Computed values

compound & symmetry & theory & result & observed \\
\hline
NaCl-type copper hydride & - & r²SCAN+rVV10 & crystal density 7.60 g/cm3; E_coh per atom 2.99 eV per atom; N(EF) 0.013 per eV per atom & CuH (wurtzite (B4), P63mc): density 6.38 g/cm³ \\
tetragonal Th6AuGe2 & No. 140 & r2SCAN & volume per atom 28.0 Å^3/atom & - \\